First-principles data

Calculations on MoN3Y (P21/m) (at 300 K) with DFT (r2SCAN) yield a κph ∥ a of 11 W m⁻¹ K⁻¹, a κph ∥ b of 22 W m⁻¹ K⁻¹ and a κL,c of 10 W m⁻¹ K⁻¹. Calculations on hexagonal YGaO3 (P63cm) (at 600 K) with DFT (r2SCAN) yield a phonon thermal conductivity of 5.5 W m⁻¹ K⁻¹, a κL (isotopically pure) of 5.6 W m⁻¹ K⁻¹, a κL at 100 nm grain size of 3.8 W m⁻¹ K⁻¹, a phononic thermal diffusivity of 1.8 mm²/s, a ρc_v of 3.15 MJ/(m³ K) and a specific-heat-weighted anharmonic phonon linewidth in percent of frequency of 6.1. Calculations on Sr2RhF7 (P21/c) (at 300 K) with DFT (r2SCAN) yield a phonon thermal conductivity of 1.2 W m⁻¹ K⁻¹, a κL (isotopically pure) of 1.2 W m⁻¹ K⁻¹, a κL at 100 nm grain size of 1.1 W m⁻¹ K⁻¹, a phononic thermal diffusivity of 0.48 mm²/s, a ρc_v of 2.56 MJ/(m³ K) and a specific-heat-weighted anharmonic phonon linewidth in percent of frequency of 4.5. Calculations on Se3V (P21/m) (at 600 K) with r2SCAN+rVV10 yield a phonon thermal conductivity of 1.7 W m⁻¹ K⁻¹, a κL (isotopically pure) of 1.7 W m⁻¹ K⁻¹, a κL at 100 nm grain size of 1.4 W m⁻¹ K⁻¹, a phononic thermal diffusivity of 0.89 mm²/s, a ρc_v of 1.87 MJ/(m³ K) and a specific-heat-weighted anharmonic phonon linewidth in percent of frequency of 4.5. Calculations on KLiYF5 (P21/c) (at 300 K) with DFT (r2SCAN) yield a κph ∥ a of 2.1 W m⁻¹ K⁻¹, a κph ∥ b of 1.6 W m⁻¹ K⁻¹ and a κL,c of 2.2 W m⁻¹ K⁻¹. Calculations on CV2 (P-3m1) (at 600 K) with DFT (r2SCAN) (remark: metallic, and in good metals electrons carry most of the heat; by r2SCAN, their part is 30 W/(m K) at 300 K; the lattice part leaves out scattering by electrons, so may be too high) yield a κph ∥ a of 80 W m⁻¹ K⁻¹, a κph ∥ b of 80 W m⁻¹ K⁻¹ and a κL,c of 27 W m⁻¹ K⁻¹. Calculations on Ba2HfO6Sn (Fm-3m) (at 300 K) with DFT (r2SCAN) yield a phonon thermal conductivity of 9.1 W m⁻¹ K⁻¹, a κL (isotopically pure) of 9.2 W m⁻¹ K⁻¹, a κL at 100 nm grain size of 6.3 W m⁻¹ K⁻¹, a phononic thermal diffusivity of 3.8 mm²/s, a ρc_v of 2.39 MJ/(m³ K) and a specific-heat-weighted anharmonic phonon linewidth in percent of frequency of 1.6. Calculations on Ba2SrSi6O12N2 (P-3) (at 300 K) with DFT (r2SCAN) yield a phonon thermal conductivity of 2.9 W m⁻¹ K⁻¹, a κL (isotopically pure) of 2.9 W m⁻¹ K⁻¹, a κL at 100 nm grain size of 2.3 W m⁻¹ K⁻¹, a phononic thermal diffusivity of 1.4 mm²/s, a ρc_v of 2.01 MJ/(m³ K) and a specific-heat-weighted anharmonic phonon linewidth in percent of frequency of 1.8.